DFT results

[DFT (r2SCAN)] NbN in Fm-3m, in shear on (110) along [001], other stresses relaxed (remark: in r2SCAN the structure is unstable, or nearly so, even before it's strained): length of the most stretched Nb–N bond at 0% shear strain = 2.206 Å, length of the most stretched Nb–N bond at 1.4% shear strain = 2.206 Å, length of the most stretched Nb–N bond at 3.5% shear strain = 2.206 Å, length of the most stretched Nb–N bond at 7% shear strain = 2.207 Å, length of the most stretched Nb–N bond at 10.5% shear strain = 2.208 Å, length of the most stretched Nb–N bond at 14% shear strain = 2.210 Å